[r2SCAN (VASP)] cubic indium phosphide in F-43m, No. 216, hydrogen interstitial at a coherent twin boundary (CTB) lying on (111), rotation twin, q = +1 (remark: a relaxation didn't converge): Q_Bader(H), lowest-energy fault site = -0.5 e, minimum H–P separation for the most stable site within the fault = 1.421 Å, Bader charge of H far from the fault = -0.5 e, smallest hydrogen–phosphorus separation well away from the fault = 1.419 Å
[DFT (r2SCAN)] single H atom inserted into amorphous Ru37Ta37N26, in one cell, at the highest saddle of the easiest endless path, with nearby atoms Ru 1.68, Ru 1.71, Ta 1.92 Å away (remark: a learned potential made the glass): Bader charge on H = -0.33 e, est. partial vol. of H = 3.8 Å^3, largest displacement magnitude among host atoms (on Ta) = 0.15 Å
[DFT (r2SCAN)] interstitial hydrogen in amorphous indium tungsten zinc oxide (In:W:Zn = 3:1:2), charge: 0, H–Zn bonds: 1.72 Å and 1.79 Å, nearest O to H: 2.35 Å (remark: a learned potential made the glass): Bader charge of H = -0.15 e
[DFT (r2SCAN)] an O vacancy holding one H in amorphous In-Ge oxide (In:Ge = 5:1), charge 0, with H bonded to In at 2.02 Å, In at 2.15 Å, and 2.48 Å from the nearest O (remark: a learned potential made the glass): Bader charge of H = -0.51 e
[DFT (r2SCAN)] interstitial hydrogen in amorphous indium hafnium zinc oxide (In:Hf:Zn = 3:1:2), charge: 0, H–Zn bonds: 1.75 Å and 1.88 Å, nearest O to H: 2.21 Å (remark: a learned potential made the glass): Bader charge of H = -0.18 e